formula & symmetry & method & result \\
\hline
monoclinic CuSnF$_{6}$ & C2/c & r²SCAN & mean Cu on-site force constant 216 N/m; mean Sn on-site force constant 540 N/m; mean F on-site force constant 137 N/m \\
tetragonal AgMgPO$_{4}$ & I-4 & r²SCAN & mean Ag on-site force constant 50 N/m; mean Mg on-site force constant 213 N/m; mean P on-site force constant 999 N/m; mean O on-site force constant 342 N/m \\
ScRu3C & Pm-3m & r²SCAN & mean Sc on-site force constant 121 N/m; mean Ru on-site force constant 213 N/m; mean C on-site force constant 271 N/m \\
rhombohedral CaSn(H$_{2}$PO$_{2}$)$_{6}$ & R-3 & r²SCAN+rVV10 & mean Ca on-site force constant 140 N/m; mean Sn on-site force constant 464 N/m; mean H on-site force constant 153 N/m; mean P on-site force constant 897 N/m; mean O on-site force constant 344 N/m \\
BaBi2F12 & P-1 & r²SCAN+rVV10 & mean Ba on-site force constant 84 N/m; mean Bi on-site force constant 645 N/m; mean F on-site force constant 129 N/m \\
orthorhombic Mg$_{2}$ZnBi$_{2}$ & Ibam & r²SCAN+rVV10 & mean Mg on-site force constant 42 N/m; mean Zn on-site force constant 57 N/m; mean Bi on-site force constant 75 N/m \\
cubic Sr$_{2}$AuSb & Fm-3m & r²SCAN+rVV10 & mean Sr on-site force constant 57 N/m; mean Au on-site force constant 16 N/m; mean Sb on-site force constant 71 N/m \\
ζ-V$_{2}$O$_{5}$ & - & r²SCAN & mean V on-site force constant 597 N/m; mean O on-site force constant 269 N/m \\
5H-CaAlSi & - & r²SCAN & mean Ca on-site force constant 66 N/m; mean Al on-site force constant 129 N/m; mean Si on-site force constant 130 N/m \\
monoclinic La$_{2}$Ti$_{2}$O$_{7}$ & P2$_{1}$ & r²SCAN & mean La on-site force constant 180 N/m; mean Ti on-site force constant 376 N/m; mean O on-site force constant 183 N/m \\
monoclinic Ag$_{5}$Cr$_{2}$F$_{12}$ & C2/m & r²SCAN+U & mean Ag on-site force constant 83 N/m; mean Cr on-site force constant 440 N/m; mean F on-site force constant 108 N/m \\
tetragonal C$_{10}$H$_{6}$CaN$_{4}$O$_{4}$ & I4$_{1}$/amd & r²SCAN+rVV10 & mean Ca on-site force constant 132 N/m; mean C on-site force constant 824 N/m; mean O on-site force constant 423 N/m; mean N on-site force constant 614 N/m; mean H on-site force constant 231 N/m \\
orthorhombic CrVO$_{4}$ & - & r²SCAN+U & mean Cr on-site force constant 322 N/m; mean V on-site force constant 765 N/m; mean O on-site force constant 262 N/m \\
cubic Dy$_{4}$CrGa$_{12}$ & Im-3m & r²SCAN & mean Dy on-site force constant 122 N/m; mean Cr on-site force constant 133 N/m; mean Ga on-site force constant 82 N/m \\
cubic Ta$_{3}$Cr$_{3}$N & Fd-3m & r²SCAN & mean Ta on-site force constant 254 N/m; mean Cr on-site force constant 188 N/m; mean N on-site force constant 264 N/m \\
cubic Y$_{4}$IrIn & F-43m & r²SCAN & mean Y on-site force constant 89 N/m; mean Ir on-site force constant 103 N/m; mean In on-site force constant 67 N/m \\